Computed values

## isolated neutral Zn–Kr atom pair, most stable electronic state found, E = 0 for the dissociated atoms
scalar-relativistic PBE0 results
remark: not checked against measurements
interaction energy at a separation of 0.6 Å: 975.7 eV
interaction energy at a separation of 0.7 Å: 557.1 eV
interaction energy at a separation of 0.8 Å: 317.3 eV
interaction energy at a separation of 0.9 Å: 190.4 eV
interaction energy at a separation of 1 Å: 119.8 eV
interaction energy at a separation of 1.1 Å: 78.08 eV